Simulation summary

According to RPBE, Ta diffusion along the Σ9 (114)[1-10] symmetric tilt grain boundary in bcc Mo (remark: the same calculation in r2SCAN missed its lab check) has a ΔE for moving the solute from its most stable bulk Mo site to the segregation site (negative = downhill) of -0.39 eV.